Computed values

Calculations on antipolar orthorhombic (Pbca) Hf0.5Zr0.5O2 doped with 6.25 cat.% Ba, charge-compensated by oxygen vacancies on 3.12% of the O sites (epitaxially strained to the (001) plane of the polar phase at +2% biaxial strain, in its own lowest-energy orientation, single Hf15Zr15Ba2O62 SQS) with r²SCAN+rVV10 yield an effective coordination number (ECN) of Ba of 7.1, a mean bond length of barium atoms of 2.651 Å, an effective coordination number (ECN) of Hf of 6.6, a mean bond length of hafnium atoms of 2.133 Å, an effective coordination number (ECN) of Zr of 6.4 and a mean bond length of zirconium atoms of 2.150 Å.
Calculations on polar orthorhombic (Pca21) Hf0.5Zr0.5O2 with Ba on 3.12% of the cation sites and compensating vacancies on 1.56% of the O sites (epitaxially strained to the (001) plane of the polar phase at +1% biaxial strain, in its own lowest-energy orientation, single Zr16Hf15BaO63 SQS) with r²SCAN+rVV10 yield an effective coordination number (ECN) of Ba of 6.9, a mean bond length of barium atoms of 2.601 Å, an effective coordination number (ECN) of Hf of 6.6, a mean bond length of hafnium atoms of 2.131 Å, an effective coordination number (ECN) of Zr of 6.6 and a mean bond length of zirconium atoms of 2.146 Å.
With r²SCAN+rVV10, we obtain for tetragonal (P42/nmc) HfO2 with Ba on 6.25% of the cation sites and compensating vacancies on 3.12% of the O sites (clamped to the polar phase's (111) plane at 0% biaxial strain, in its own lowest orientation, one quasi-random Hf30Ba2O62 cell) (remark: the tetragonal cell is distorted, and is tetragonal only on average) an effective coordination number (ECN) of Ba of 7.4, a mean bond length of barium atoms of 2.613 Å, an effective coordination number (ECN) of Hf of 6.6, a mean bond length of hafnium atoms of 2.135 Å, an effective coordination number (ECN) of O of 3.3 and a mean bond length of oxygen atoms of 2.140 Å.